zinc-blende CdS [F-43m] by AFQMC => cohesive energy per atom 2.863 eV/atom; vs experiment: CdS (P63mc): cohesive energy = 2.853 eV per atom